| formula | symmetry | case | functional | remark | result |
|---|---|---|---|---|---|
| m-zirconium(IV) oxide | - | Nb-for-Zr substitution (NbZr), charge 0, spin 1/2, about C1 symmetry, nucleus: O with 1 Nb at 2.05 Å and 2 Zr at 2.05 to 2.17 Å, 2.05 Å from the atom with the most spin | r2SCAN on HSE06 geometries | in a test radical the isotropic part was over 25% off the all-electron value | isotropic ¹⁷O hyperfine constant A_iso -0.22 MHz; ¹⁷O anisotropic HFCC A_aniso (A∥ = A_iso + 2A_aniso) -3.19 MHz |
| monoclinic hafnium(IV) oxide | - | Ti–C defect pair (TiHf–CO), charge -1, spin 1/2, on the O site with 4 Hf at a mean 2.20 Å, about C1 symmetry, nucleus: O with 3 Hf at 2.04 to 2.15 Å, 2.93 Å from the atom with the most spin | DD-PBE0 on HSE06 geometries | this charge is never the stable one | isotropic ¹⁷O hyperfine constant A_iso -8.29 MHz; ¹⁷O anisotropic HFCC A_aniso (A∥ = A_iso + 2A_aniso) -4.03 MHz; CQ(¹⁷O) -0.71 MHz; ∫(ρ↑ − ρ↓) dV over the atom's Voronoi cell 0.028 electrons |
| rutile germanium(IV) oxide | - | Y-for-Ge substitution (YGe), charge 0, spin 1/2, about Cs symmetry, nucleus: O with 3 Ge at 1.87 to 1.92 Å, 2.52 Å from the atom with the most spin, mean of 2 alike | r2SCAN on HSE06 geometries | in a test radical the isotropic part was over 25% off the all-electron value | isotropic ¹⁷O hyperfine constant A_iso -5.06 MHz; ¹⁷O anisotropic HFCC A_aniso (A∥ = A_iso + 2A_aniso) -8.19 MHz |
| alpha-aluminum(III) oxide | - | vacancy–Hf defect pair (VAl–HfAl), charge +2, spin 2, about C1 symmetry, nucleus: O with 3 Al at 1.84 to 2.01 Å, 3.07 Å from the atom with the most spin | HSE06 | the ground state is unsure | isotropic ¹⁷O hyperfine constant A_iso -12.2 MHz; ¹⁷O anisotropic HFCC A_aniso (A∥ = A_iso + 2A_aniso) -28.2 MHz; CQ(¹⁷O) -11.5 MHz; EFG asymmetry (Vxx − Vyy)/Vzz 0.28; ∫(ρ↑ − ρ↓) dV over the atom's Voronoi cell 0.716 electrons; s contribution to the site's PAW-sphere spin magnetisation 0.011 electrons |
| rutile tin(IV) oxide | - | Zn–N defect pair (ZnSn–NO), charge +2, spin 1/2, about C1 symmetry, nucleus: O with 1 N at 1.35 Å and 2 Sn at 2.14 to 2.30 Å, 1.35 Å from the atom with the most spin | PBEsol on HSE06 geometries | - | isotropic ¹⁷O hyperfine constant A_iso -11.9 MHz; ¹⁷O anisotropic HFCC A_aniso (A∥ = A_iso + 2A_aniso) -32.2 MHz; CQ(¹⁷O) -10.5 MHz; ∫(ρ↑ − ρ↓) dV over the atom's Voronoi cell 0.191 electrons |
| alpha-quartz silicon(IV) oxide | - | S–As defect pair (SO–AsSi), charge 0, spin 1/2, about C1 symmetry, nucleus: O with 2 Si at 1.62 Å, 2.94 Å from the atom with the most spin | PBEsol on HSE06 geometries | - | isotropic ¹⁷O hyperfine constant A_iso -6.17 MHz; ¹⁷O anisotropic HFCC A_aniso (A∥ = A_iso + 2A_aniso) -1.77 MHz; CQ(¹⁷O) -5.34 MHz; ∫(ρ↑ − ρ↓) dV over the atom's Voronoi cell 0.016 electrons |
| tetragonal strontium titanium trioxide | #140 | Os-for-Ti substitution (OsTi), charge +1, spin 3/2, about C1 symmetry, nucleus: O with 1 Os at 1.93 Å, 1 Ti at 2.05 Å and 2 Sr at 2.66 to 2.76 Å, 1.93 Å from the atom with the most spin, mean of 2 alike | HSE06 | some of the distortion may be the host's own | isotropic ¹⁷O hyperfine constant A_iso -3.00 MHz; ¹⁷O anisotropic HFCC A_aniso (A∥ = A_iso + 2A_aniso) 4.42 MHz; CQ(¹⁷O) -4.16 MHz; EFG asymmetry (Vxx − Vyy)/Vzz 0.03; ∫(ρ↑ − ρ↓) dV over the atom's Voronoi cell 0.160 electrons; s contribution to the site's PAW-sphere spin magnetisation 0.002 electrons |
| bixbyite diindium trioxide | #206 | Ru-for-In substitution (RuIn), charge +1, spin 1, on the In site with 6 O at a mean 2.18 Å, about Ci symmetry, nucleus: O with 1 Ru at 2.05 Å and 3 In at 2.19 to 2.25 Å, 2.05 Å from the atom with the most spin, mean of 2 alike | HSE06 | - | isotropic ¹⁷O hyperfine constant A_iso -0.11 MHz; ¹⁷O anisotropic HFCC A_aniso (A∥ = A_iso + 2A_aniso) -2.72 MHz; CQ(¹⁷O) -3.39 MHz; EFG asymmetry (Vxx − Vyy)/Vzz 0.25; ∫(ρ↑ − ρ↓) dV over the atom's Voronoi cell 0.019 electrons; p contribution to the site's PAW-sphere spin magnetisation 0.005 electrons |
| β-gallium sesquioxide | #12 | Fe–Ca defect pair (FeGa–CaGa), charge +1, spin 3/2, on the Ga site with 6 O at a mean 2.00 Å and the Ga site with 6 O at a mean 2.00 Å, about C1 symmetry, nucleus: O with 1 Fe at 1.83 Å and 2 Ga at 1.90 to 2.02 Å, 1.83 Å from the atom with the most spin | r2SCAN on HSE06 geometries | the ground state is unsure; in a test radical the isotropic part was over 25% off the all-electron value | isotropic ¹⁷O hyperfine constant A_iso -7.89 MHz; ¹⁷O anisotropic HFCC A_aniso (A∥ = A_iso + 2A_aniso) 5.50 MHz |
| hexagonal lanthanum sesquioxide | - | Mn-for-La substitution (MnLa), charge -1, spin 5/2, about C3v symmetry, nucleus: O with 5 La at 2.43 to 2.81 Å, 3.4 Å from the atom with the most spin, mean of 3 alike | r2SCAN on HSE06 geometries | in a test radical the isotropic part was over 25% off the all-electron value | isotropic ¹⁷O hyperfine constant A_iso -1.10 MHz; ¹⁷O anisotropic HFCC A_aniso (A∥ = A_iso + 2A_aniso) -0.53 MHz |
| zircon-type hafnium(IV) silicate | - | vacancy–La defect pair (VO–LaHf), charge 0, spin 1/2, about Cs symmetry, nucleus: O with 1 Si at 1.61 Å and 2 Hf at 2.21 to 2.25 Å, 1.61 Å from the atom with the most spin | HSE06 | this charge is never the stable one | isotropic ¹⁷O hyperfine constant A_iso -57.8 MHz; ¹⁷O anisotropic HFCC A_aniso (A∥ = A_iso + 2A_aniso) -14.2 MHz; CQ(¹⁷O) 3.64 MHz; EFG asymmetry (Vxx − Vyy)/Vzz 0.80; ∫(ρ↑ − ρ↓) dV over the atom's Voronoi cell 0.088 electrons; s contribution to the site's PAW-sphere spin magnetisation 0.007 electrons |
| anatase titanium(IV) oxide | - | Bi-for-Ti substitution (BiTi), charge 0, spin 1/2, about D2d symmetry, nucleus: O with 3 Ti at 1.88 to 2.04 Å, 4.35 Å from the atom with the most spin, mean of 4 alike | PBEsol on HSE06 geometries | this charge is never the stable one | isotropic ¹⁷O hyperfine constant A_iso -4.77 MHz; ¹⁷O anisotropic HFCC A_aniso (A∥ = A_iso + 2A_aniso) -2.75 MHz; CQ(¹⁷O) -0.92 MHz; ∫(ρ↑ − ρ↓) dV over the atom's Voronoi cell 0.017 electrons |
| cubic Y2O3 | Ia-3 | Al on Y's site next to Ge on Y's site, charge 0, spin 1/2, on the Y site with 6 O at a mean 2.28 Å and the Y site with 6 O at a mean 2.28 Å, about C1 symmetry, nucleus: O with 1 Ge at 1.82 Å and 2 Y at 2.25 to 2.32 Å, 1.82 Å from the atom with the most spin | DD-PBE0 on HSE06 geometries | this charge is never the stable one | isotropic ¹⁷O hyperfine constant A_iso -45.2 MHz; ¹⁷O anisotropic HFCC A_aniso (A∥ = A_iso + 2A_aniso) -14.8 MHz; CQ(¹⁷O) -5.45 MHz; ∫(ρ↑ − ρ↓) dV over the atom's Voronoi cell 0.088 electrons |
| hafnium zirconate | #7 | La–Al defect pair (LaZr–AlZr), polar orthorhombic phase, Hf and Zr in alternate (001) planes, charge -1, spin 1/2, about C1 symmetry, nucleus: O with 1 Al at 1.87 Å, 1 O at 2.09 Å, 1 Hf at 2.12 Å and 1 La at 2.46 Å, 2.09 Å from the atom with the most spin | PBEsol on HSE06 geometries | this charge is never the stable one | isotropic ¹⁷O hyperfine constant A_iso -50.5 MHz; ¹⁷O anisotropic HFCC A_aniso (A∥ = A_iso + 2A_aniso) -63.9 MHz; CQ(¹⁷O) -5.76 MHz; ∫(ρ↑ − ρ↓) dV over the atom's Voronoi cell 0.406 electrons |
| magnesium monoxide | - | Sc–Li defect pair (ScMg–LiMg), charge +1, spin 1/2, about Cs symmetry, nucleus: O with 1 Sc at 2.06 Å, 4 Mg at 2.09 to 2.14 Å and 1 Li at 2.22 Å, 3.01 Å from the atom with the most spin, mean of 2 alike | r2SCAN on HSE06 geometries | HSE06, which gave the structure, may spread the hole too far; in a test radical the isotropic part was over 25% off the all-electron value | isotropic ¹⁷O hyperfine constant A_iso -1.69 MHz; ¹⁷O anisotropic HFCC A_aniso (A∥ = A_iso + 2A_aniso) -3.33 MHz |
| zinc monoxide | - | Li–Ag defect pair (Liᵢ–Ag_Zn), charge +1, spin 1/2, about Cs symmetry, nucleus: O with 3 Zn at 1.95 to 1.99 Å and 1 Ag at 2.03 Å, 2.03 Å from the atom with the most spin | DD-PBE0 on HSE06 geometries | - | isotropic ¹⁷O hyperfine constant A_iso -22.1 MHz; ¹⁷O anisotropic HFCC A_aniso (A∥ = A_iso + 2A_aniso) -30.1 MHz; CQ(¹⁷O) -2.85 MHz; ∫(ρ↑ − ρ↓) dV over the atom's Voronoi cell 0.179 electrons |